Formula  Symmetry  Case  Theory  Result
sodium nickel phosphide Na2NiP2  Cmcm, #63  -  r²SCAN  density 2.88 g/cm³; energy above competing phases 16 meV/atom; cohesive energy 3.24 eV/atom
Hg7O6F2  C2  -  r2SCAN+D4  density 10.48 g/cm³
Be1 Cr12 Ge1 O21  P-1, #2  -  r2SCAN+U  volume 9.6 Å³ per atom
RbAu (rubidium auride)  Cmcm, #63  -  GGA-PBE  formation energy -0.30 eV per atom
vanadium iron phosphide VFeP  Pnma, #62  -  r²SCAN  density 6.77 g/cm³; energy above competing phases -77 meV/atom; cohesive energy 4.95 eV/atom; states at Fermi level 0.24 per eV per atom
intermetallic ScIrSn  P-62m, #189  -  r²SCAN  volume 18.9 Å³ per atom
vanadium rhenium chloride VReCl6  R-3, #148  -  r2SCAN+U  volume 22.1 Å³ per atom
Cl7 N1 P2  C2/m, #12  -  r2SCAN+D4  formation energy -0.76 eV per atom
intermetallic TiRe2Os  F-43m, #216  treated as non-magnetic  r²SCAN  bulk modulus 313 GPa
C1 I1 Nb1  Pmmn, #59  -  r2SCAN+D3  volume 23.0 Å³ per atom
Ba2 K2 O9 Te2  P-3m1, #164  -  HSE  computed band gap 1.08 eV
cesium potassium platinum selenide CsKPt3Se4  Fmm2, #42  -  r2SCAN+rVV10  volume 27.2 Å³ per atom